Calculated properties

Task: estimate the r2SCAN+rVV10 result for a neutral selenium self-interstitial (Se(i)) in ordered Hf0.5Ti0.5Se2 (Imma) (24-atom supercell) (remark: doubtful: the moment doesn't fit the electron count, so bands are partly filled on this k-mesh).
Answer: net spin magnetisation per cell 2.222 μB and largest on-site spin moment 0.612 μB

Q: What does PBEsol give for a neutral phosphorus-on-gallium antisite defect (P(Ga)) (site 1 of 3) in ordered Ga0.6Al0.4P0.8Sb0.2 (Imm2) (50-atom supercell)?
A: The theoretical occupied-unoccupied gap is 0.126 eV.

Task: estimate the SG4 result for a TiPt7(100) slab (I4/mmm) (7.8 Å thick layer) (remark: doubtful: it includes the strain energy of another functional's geometry).
Answer: surface energy 2.46 J m⁻²

Q: What does PBEsol give for a (10-10) film of SrMgAg2Ga2 (about 12 Å thick, with Au for the outermost Ag) (remark: doubtful)?
A: The DOS near EF (about ±0.2 eV) is 0.509 states/eV per atom.

Experimentally, SrB6 (Pm-3m) has a work function of 2.67 eV (Richardson constant 0.14 A/cm2K2).
Task: estimate the PBEsol result for a SrB6(110) slab (Pm-3m) (11.8 Å thick layer).
Answer: work function Φ 4.95 eV

Q: What does LDA give for a lead-for-indium substitution (Pb(In)) (site 1 of 2) in CdIn2SnO6 (R3) (1 out of 6) (remark: doubtful: it includes the strain energy of another functional's geometry)?
A: The substitution energy E_sub is 2.24 eV.

Task: estimate the r2SCAN result for an AuAl8(001) slab (I4/mmm) (6.0 Å thick layer).
Answer: surface energy 1.06 J m⁻²

Task: estimate the MACE-MPA-0 (machine-learned potential) result for an iodine-for-selenium substitution (I(Se)) (next to 6 Pb) in Pb3Sn2S3Se2 (Cm) (1 out of 6).
Answer: substitution energy E_sub 0.21 eV

Task: estimate the r2SCAN result for YbGd2In3 (P-3m1) (remark: doubtful: the cell and its end members may not have kept one structure).
Answer: energy relative to the composition-weighted average of YbIn and GdIn in their Pm-3m forms 4.289 meV per atom

Q: What does HSE12s give for La4Ir3Cu (Pmm2)?
A: The DOS near EF (about ±0.4 eV) is 0.487 states/eV per atom.

Task: estimate the MACE-MPA-0 (machine-learned potential) result for TaRuCu4 (F-43m).
Answer: volume per atom 12.7 A^3/atom

Task: estimate the mTASK result for Cs2HfBr2Cl3I (Fmm2).
Answer: directionally averaged hole effective mass (harmonic mean) 1.030 mₑ

Task: estimate the r2SCAN result for ordered ZnAs0.25P1.75 (P1).
Answer: directionally averaged hole effective mass (harmonic mean) 0.444 mₑ, median optical excitation energy 4.720 eV and energy relative to the composition-weighted average of ZnP2 and ZnAs2 in their Pna21 forms 11.25 meV per atom

Q: What does r2SCAN give for Hf6CoPd2 (Amm2)?
A: The DOS near EF (about ±0.2 eV) is 0.980 states/eV per atom.

Q: What does HSEsol give for a sheet of InSiTe3?
A: The valence band maximum below the vacuum level is 5.72 eV.

Task: estimate the HSE06 result for an elpasolite Rb2NaCrF6(110) slab (8.9 Å thick layer).
Answer: largest on-site spin moment 2.579 μB

Task: estimate the PBEsol result for a SrIrGaO6(11-20) slab (P312) (5.1 Å thick layer).
Answer: theoretical smallest direct gap 0.873 eV

Task: estimate the HSE06 result for a nickel-for-platinum substitution (Ni(Pt)) in Pt3In2 (P6_3/mmc) (1 out of 24).
Answer: DOS near EF (about ±0.4 eV) 0.161 states/eV per atom

Q: What does r2SCAN give for In5Ga3Te8 (I4/mmm)?
A: The cell parameter a is 8.661 Å and the c-axis lattice parameter is 12.15 Å.

Task: estimate the rVV10 result for an arsenic-for-palladium substitution (As(Pd)) in B20 PdAl (1 out of 16) (remark: doubtful: it includes the strain energy of another functional's geometry).
Answer: substitution energy E_sub 2.59 eV

Task: estimate the vdW-DF3-opt1 result for a Ti2V3C4(001) slab (C2/m) (19.0 Å thick layer).
Answer: theoretical band gap 0.00 eV

Task: estimate the HSE06+D3(BJ) result for a neutral oxygen vacancy defect (Vac(O)) (site 4 of 4) in CaSb2O4 (C2/m) (28-atom supercell).
Answer: theoretical widest band gap in the vicinity of the Fermi level 1.342 eV and theoretical occupied-unoccupied gap 1.342 eV

Q: What does HSE06 give for Hf2Ge (I4/mcm)?
A: The DOS near EF (about ±0.2 eV) is 0.247 states/eV per atom.

Q: What does vdW-DF-cx give for MoRh6Ga (P4/mmm)?
A: The theoretical band gap is 0.00 eV.

Task: estimate the HSE06 result for a LaAg2Zn(11-20) slab (R-3m) (9.1 Å thick layer) (remark: doubtful: it includes the strain energy of another functional's geometry).
Answer: surface energy 0.90 J m⁻²

Q: What does r2SCAN+D3(BJ)-ATM give for Cu substituting for Zn in ZrZn (Pm-3m) (1 in 16)?
A: The substitution energy E_sub is 0.51 eV.

Q: What does mBEEF give for RbAuC2 (P4/mmm) (remark: doubtful: it includes the strain energy of another functional's geometry)?
A: The formation energy per atom is 0.01 eV per atom.

Task: estimate the HSE06 result for BeCdZnTe3 (P3m1).
Answer: theoretical widest band gap in the vicinity of the Fermi level 2.077 eV and theoretical occupied-unoccupied gap 2.077 eV

Q: What does r2SCAN give for a magnesium-for-platinum substitution (Mg(Pt)) in orthorhombic PtSi (Pnma) (1 out of 16)?
A: The DOS near EF (about ±0.4 eV) is 0.247 states/eV per atom.

Task: estimate the rVV10 result for a fluorine-for-sulfur substitution (F(S)) in 1T-VS2 (F doping level: 5.56%) (remark: doubtful: the cells may differ in a second way, such as a distortion that only some of them made, so their differences needn't come from the stated change).
Answer: DOS near EF (about ±0.4 eV) 0.538 states/eV per atom, spin polarization around the Fermi energy -1.96 %, net spin magnetisation per cell 7.637 μB and largest on-site spin moment 0.851 μB

Task: estimate the PBEsol result for a selenium-for-tellurium substitution (Se(Te)) (next to 2 Bi, 3 K and 1 Sc) in K2ScBiTe4 (P2/m) (1 out of 16).
Answer: theoretical widest band gap in the vicinity of the Fermi level 1.466 eV and theoretical occupied-unoccupied gap 1.466 eV

Task: estimate the HSE06 result for a neutral bismuth vacancy defect (Vac(Bi)) (site 1 of 3) in Bi5S7 (C2/m) (36-atom supercell).
Answer: DOS near EF (about ±0.4 eV) 0.001 states/eV per atom